Simulation summary

r²SCAN run on Ca3Ir4Ga4 (I-43m) finished: unscreened plasma energy of free electrons = 2.22 eV, lowest plasmon = 12.70 eV, plasmonic quality −ε1/ε2 at 633 nm = 0.26, sunlight absorbed by an opaque piece = 43 %, daylight through a 10 nm film = 38 %, mean interband ε2 from 800 to 2500 nm = 40
r²SCAN run on orthorhombic Ti6MoRh5 (#65) finished: reflectance (450 nm) = 55 %, reflectance (550 nm) = 56 %, reflectance (633 nm) = 55 %, reflectance (650 nm) = 55 %